tetragonal P4mm PbZr₀.₅Ti₀.₅O₃(001) ferroelectric capacitor with Ni(001) electrodes under short-circuit boundary conditions, 16 cation planes thick, ending in (Zr,Ti)O2 below and PbO above, ordered alloy, fcc Ni strained to fit the film, single domain, polarized toward the top interface; PBEsol on r2SCAN+rVV10 geometries (remark: not checked against measurements); out-of-plane electric field in the film (negative if it opposes the polarization) -1.3 MV/cm
ferroelectric Pca2_1 HfO₂(111) film sandwiched between Ru(0001) electrodes under short-circuit conditions, 6 cation planes thick, hcp Ru strained to fit the film, abrupt single-domain model, polarization counted from cubic fluorite, with 1/2 O removed and 1/2 N added for each outermost cation at its top interface, polarized away from the top interface; TASK on r2SCAN+rVV10 geometries (remark: not checked against measurements); out-of-plane electric field in the film (negative if it opposes the polarization) 2.4 MV/cm
a shorted capacitor of polar (Pca21) Hf0.5Zr0.5O2 (001) between W(110) electrodes, 8 cation planes thick, ordered alloy, bcc W strained to fit the film, abrupt single-domain model, polarization counted from cubic fluorite, with Ti in place of all the outermost cations at its top interface, polarized toward the top interface; PBEsol on r2SCAN+rVV10 geometries (remark: not checked against measurements); out-of-plane electric field in the film (negative if it opposes the polarization) 3.0 MV/cm
a shorted capacitor of polar (Pca21) Hf0.5Zr0.5O2 (001) between Ti-ended TiN(111) electrodes, 8 cation planes thick, ordered alloy, rock-salt TiN strained to fit the film, abrupt single-domain model, polarization counted from cubic fluorite, with 1/2 F added for each outermost cation at its top interface, polarized away from the top interface; PBEsol on r2SCAN+rVV10 geometries (remark: not checked against measurements); out-of-plane electric field in the film (negative if it opposes the polarization) -1.4 MV/cm
shorted capacitor of monoclinic (P21/c) Hf₀.₅Zr₀.₅O₂ (001) between Ta-ended TaN(111) electrodes, 8 cation planes thick, ordered alloy, clamped to the polar phase's lattice, twofold axis a along the polar phase's long axis, rock-salt TaN strained to fit the film, abrupt single-domain model; PBEsol on r2SCAN+rVV10 geometries (remark: not checked against measurements; a band edge may be pinned at the Fermi level); out-of-plane electric field in the film (magnitude) 0.0 MV/cm
parallel-plate capacitor of wurtzite-type Al₀.₆₇Sc₀.₃₃N(0001) with both Mo(110) plates grounded, 8 cation planes thick, ordered alloy with zigzag chains of the rarer cation, bcc Mo strained to fit the film, abrupt single-domain model, with 1 N removed and 1 O added for each outermost cation at its top interface, polarized away from the top interface; r2SCAN+rVV10 (remark: not checked against measurements); out-of-plane electric field in the film (negative if it opposes the polarization) 2.8 MV/cm
a shorted capacitor of polar (Pca21) ZrO2 (001) between Pt(111) electrodes, 8 cation planes thick, fcc Pt strained to fit the film, abrupt single-domain model, polarization counted from cubic fluorite; r2SCAN+rVV10 (remark: not checked against measurements; the electrode is strained by up to 5.3%; an electrode reconstructed); out-of-plane electric field in the film (negative if it opposes the polarization) 2.3 MV/cm
short-circuited LaNiO₃(001)/HfO₂(001)/LaNiO₃(001) capacitor with a polar Pca2_1 film and NiO₂-terminated electrodes, 8 cation monolayers, strained cubic perovskite LaNiO₃ fitted to the film, sharp single-domain model, polarization zero in cubic fluorite; PBEsol on r2SCAN+rVV10 geometries (remark: not checked against measurements; the electrode is strained by up to 6.6%; an electrode reconstructed; sensitive to spin; a band edge is near the Fermi level in r2SCAN+rVV10, so carriers may spill into the film); out-of-plane electric field in the film (negative if it opposes the polarization) -0.2 MV/cm